With transition-state theory on rev-vdW-DF2//r2SCAN+rVV10, we obtain for the reaction O-H* + HfI4 → O-HfI3* + HI at a full inhibitor layer of trimethoxy(propyl)silane (bound by Si(nPr)(OMe)3 + H* → SiC5H13O2* + CH4O; 2.5 per nm²) on amorphous HfO2 with 6.7 OH per nm² (1.19 nm² cell, gas at 10 Pa) (remark: not checked against measurements; an unconfirmed saddle; one patch of a glass that a learned potential made; with estimated vibrations) an Arrhenius Ea of the reaction from the adsorbed state at 250 °C of 1.05 eV, a log10 k_fwd (k_fwd in s⁻¹, adsorbed reactant) at 250 °C of 2.1, a log10 kr (reverse reaction, kr in s⁻¹) at 250 °C of 1.5 and a log10 of the reactive sticking coefficient at 250 °C of -12.1.

With transition-state theory on HSE06-D3(BJ)//r2SCAN+rVV10, we obtain for the reaction O-H* + Ru(EtCp)(dmpd) → O-Ru(EtCp)* + Hdmpd (Ru(EtCp)(dmpd) = (2,4-dimethylpentadienyl)(ethylcyclopentadienyl)ruthenium) at a full inhibitor layer of bis(dimethylamino)dimethylsilane (bound by SiMe2(NMe2)2 + H* → SiC4H12N* + C2H7N; 2.1 per nm²) on amorphous SiO2 with 4.1 OH per 100 Å² of surface (surface cell area 1.45 nm², p = 10 Pa) (remark: not checked against measurements; one patch of a glass that a learned potential made; the slab has a lower form; with estimated vibrations) an Arrhenius Ea of the reaction from the adsorbed state at 250 °C of 1.32 eV, a log10 k_fwd (k_fwd in s⁻¹, adsorbed reactant) at 250 °C of 0.7, a log10 kr (reverse reaction, kr in s⁻¹) at 250 °C of 12.7, an Arrhenius desorption energy E_des of the gaseous product, T = 250 °C of 1.13 eV, a log10 of the desorption rate constant of the gaseous product in s⁻¹ at 250 °C of 8.8 and a log10 of the reactive sticking coefficient at 250 °C of -14.9.

Calculations on the reaction C5H7O2* + H2O → Hacac + OH* at a full inhibitor layer of acetylacetone (enol) (bound by Hacac + OH* → C5H7O2* + H2O; 3.1 per nm²) on amorphous Ta2O5 with 4.7 OH per 100 Å² of surface (surface cell area 1.27 nm², p = 10 Pa) with transition-state theory on rev-vdW-DF2//r2SCAN+rVV10 (remark: r2SCAN+rVV10 missed its lab check on layers' densities and losses; one patch of a glass that a learned potential made; the slab has a lower form; the top comes before the co-reactant splits; with estimated vibrations) yield an Arrhenius Ea of the reaction from the adsorbed state at 250 °C of 0.41 eV, a log10 k_fwd (k_fwd in s⁻¹, adsorbed reactant) at 250 °C of 8.1, a log10 kr (reverse reaction, kr in s⁻¹) at 250 °C of 9.9 and a log10 of the reactive sticking coefficient at 250 °C of -4.7.

Calculations on the reaction [C6H4N3]* + HfCp(NMe2)3 → NMe2* + [C6H4N3]Hf(C5H5)(NMe2)2 (HfCp(NMe2)3 = (cyclopentadienyl)tris(dimethylamido)hafnium) at a full inhibitor layer of benzotriazole (bound by benzotriazole + NH2* → C6H4N3* + NH3; 3.4 per nm²) on amorphous Si3N4, surface groups: 4.3 NH2/nm² + 4.3 NH/nm² (surface cell area 1.16 nm², p = 10 Pa) with transition-state theory on r2SCAN+rVV10 (remark: not checked against measurements; from a constrained structure, not a true saddle; its edge-sharing tetrahedra may be unusually reactive; one patch of a glass that a learned potential made; the slab has a lower form; with estimated vibrations) yield an Arrhenius Ea of the reaction from the adsorbed state at 250 °C of 5.00 eV, a log10(A / s⁻¹) for the reaction from the adsorbed state at 250 °C of 11.0, a log10 k_fwd (k_fwd in s⁻¹, adsorbed reactant) at 250 °C of -37.2 and a log10 of the reactive sticking coefficient at 250 °C of -50.2.

Calculations on the reaction OH* + benzotriazole → C6H4N3* + H2O on amorphous Al2O3 with 7.2 OH per nm² (1.11 nm² cell, gas at 10 Pa) with transition-state theory on r2SCAN+rVV10 (remark: this method missed its lab check on sticking probabilities; a higher saddle may lie on the way; includes a surface proton's move; one patch of a glass that a learned potential made; other bonds change too; the slab has a lower form) yield an Arrhenius Ea of the reaction from the adsorbed state at 250 °C of 0.48 eV, a log10(A / s⁻¹) for the reaction from the adsorbed state at 250 °C of 12.3 and a log10 k_fwd (k_fwd in s⁻¹, adsorbed reactant) at 250 °C of 7.7.

With transition-state theory on rev-vdW-DF2//r2SCAN+rVV10, we obtain for the reaction [C4H9O3P]H* + RuCp2 → [C4H9O3P]Ru(C5H5)* + CpH (RuCp2 = bis(cyclopentadienyl)ruthenium) at a full inhibitor layer of butylphosphonic acid (bound by BuPO3H2 → PC4H10O3* + ½ H2; 5.4 per nm²), less one molecule per cell, on clean Cu(111) (surface cell area 1.48 nm², p = 10 Pa) (remark: not checked against measurements; a higher saddle may lie on the way; from a constrained structure, not a true saddle; the reference layer relaxed to a lower form; with estimated vibrations) an Arrhenius Ea of the reaction from the adsorbed state at 250 °C of 3.39 eV, a log10 k_fwd (k_fwd in s⁻¹, adsorbed reactant) at 250 °C of -19.9, a log10 kr (reverse reaction, kr in s⁻¹) at 250 °C of 4.0 and a log₁₀ of the forward reaction rate per surface site (s⁻¹) at 250 °C, back reaction ignored of -29.1.

With transition-state theory on optB88-vdW//r2SCAN+rVV10, we obtain for the reaction O-H* + HfCl4 → O-HfCl3* + HCl at a full inhibitor layer of butanethiol (bound by BuSH + OH* → C4H9S* + H2O; 5.6 per nm²), less one molecule per cell, on Cu2O(100) with 5.6 bridging OH per nm² (a model of copper's native oxide) (1.43 nm² cell, gas at 10 Pa) (remark: not checked against measurements; with estimated vibrations) an Arrhenius Ea of the reaction from the adsorbed state at 250 °C of 1.13 eV, a log10 k_fwd (k_fwd in s⁻¹, adsorbed reactant) at 250 °C of 1.3, a log10 kr (reverse reaction, kr in s⁻¹) at 250 °C of 11.3 and a log10 of the reactive sticking coefficient at 250 °C of -11.0.

With transition-state theory on rev-vdW-DF2//r2SCAN+rVV10, we obtain for the reaction Mo(PhEt)2 → C16H19Mo* + H* (by C-H scission; Mo(PhEt)2 = bis(ethylbenzene)molybdenum) at a full inhibitor layer of aniline (bound by aniline → C6H6N* + ½ H2; 2.6 per nm²) on clean Mo(110) (surface cell area 1.54 nm², p = 10 Pa) (remark: not checked against measurements; a spectator ligand has slipped on or left its metal; an unconfirmed saddle; the inhibitors move aside, over an unknown barrier; with estimated vibrations) an Arrhenius Ea of the reaction from the adsorbed state at 250 °C of 2.46 eV and a log10 k_fwd (k_fwd in s⁻¹, adsorbed reactant) at 250 °C of -11.2.